We ran SevenNet-0 (machine-learned potential) on AgAuCa2Se2Te4Y2 (Amm2, No. 38) (remark: without LO-TO splitting) and found that its ω_max(Γ) is 148 cm⁻¹. When CuInPd (P21/m, No. 11) is calculated with PBEsol (remark: without LO-TO splitting), the ω_max(Γ) is 199 cm⁻¹. When AlCuNiTi (F-43m, No. 216) is calculated with r2SCAN (remark: without LO-TO splitting), the ω_max(Γ) is 316 cm⁻¹. When AgAlS2 (P3m1, No. 156) is calculated with PET-OMAD-S (machine-learned potential) (remark: without LO-TO splitting), the ω_max(Γ) is 441 cm⁻¹.